First-principles data

When a substitutional chlorine impurity at the oxygen site (Cl_{O}) in cubic antiperovskite rubidium auride oxide (sublattice concentration 1/7) is calculated with SevenNet-0 (machine-learned potential), the energy of substitution is -1.15 eV.
We ran BEEF-vdW on a substitutional nickel impurity at the titanium site (Ni_{Ti}) in TiAu4 (space group C2/m) (sublattice concentration 1/6) (remark: doubtful: it includes the strain energy of another functional's geometry) and found that its energy of substitution is 1.51 eV.
We ran PET-OMat-S (machine-learned potential) on a substitutional indium impurity at the titanium site (In_{Ti}) in cubic Laves phase TiCo2 (sublattice concentration 1/8) and found that its energy of substitution is 1.03 eV.
When a substitutional silicon impurity at the aluminum site (Si_{Al}) in In2CrAlO6 (space group R3) (sublattice concentration 1/4) is calculated with r²SCAN, the energy of substitution is 2.84 eV.
When a substitutional cadmium impurity at the silver site (Cd_{Ag}) in AgAuGa2Se4 (space group I-4) (sublattice concentration 1/5) is calculated with HSE (remark: doubtful: it includes the strain energy of another functional's geometry), the energy of substitution is 0.45 eV.
We ran r2SCAN+SOC on a substitutional magnesium impurity at the silver site (Mg_{Ag}) (4-fold site) in BaAg2BiP (space group P4/nmm) (sublattice concentration 1/16) (remark: doubtful) and found that its energy of substitution is -1.17 eV.
When a substitutional lead impurity at the silver site (Pb_{Ag}) (3-fold site) in Ag4TeO4S (space group P213) (sublattice concentration 1/16) is calculated with AM05 (remark: doubtful: it includes the strain energy of another functional's geometry), the energy of substitution is -0.35 eV.
We ran PET-OMat-S (machine-learned potential) on a substitutional platinum impurity at the rhodium site (Pt_{Rh}) (next to 1 Au and 6 La) in La6Rh2CoAu (space group R3) (sublattice concentration 1/8) and found that its energy of substitution is -0.73 eV.